Simulation summary

- AlMe2Cl adsorbed on Si(100)-(2×1), with one Cl on each dimer atom, coverage 0.85 per nm², reacted: split into AlCH3Cl2 (with Cl from the surface, unbound) and CH3 (on Si), 1 Al-C bond opened: HSE06-D3//r2SCAN+rVV10 (remark: not checked against measurements; counts from the monomer, though the vapour can be largely dimers; other products may be lower) reactive adsorption energy from the gas (negative if exothermic) -1.27 eV
- adsorbed N<sub>2</sub>O on bare Cu(111), coverage 1.14 per nm², reacted: split into N2 (on Cu) and O (on Cu), 1 N-O bond opened: rev-vdW-DF2 (remark: the same calculation in r2SCAN+rVV10 missed its lab check; other products may be lower) reactive adsorption energy from the gas (negative if exothermic) -2.16 eV
- thiophene adsorbed on bare θ-TaN(0001), ending in Ta, coverage 1.12 per nm², reacted: split into 2 × C2H2 (on Ta) and S (on Ta), 1 C-C and 2 S-C bonds opened: rev-vdW-DF2 (remark: the same calculation in r2SCAN+rVV10 missed its lab check; the surface is metastable, as it has a lower form; other products may be lower) reactive adsorption energy from the gas (negative if exothermic) -9.97 eV
- HfF<sub>4</sub> adsorbate on a dried a-SiO<sub>2</sub> slab with strained, exposed Si and 1.4 free OH groups/nm², coverage 0.69 per nm², reacted: split into HfF2 (on O) and 2 × F (on Si), 2 Hf-F bonds opened: rev-vdW-DF2//r2SCAN+rVV10 (remark: the same calculation in r2SCAN+rVV10 missed its lab check; one small patch, and a learned potential made the glass; the surface is metastable, as it has a lower form; other products may be lower) reactive adsorption energy from the gas (negative if exothermic) -4.10 eV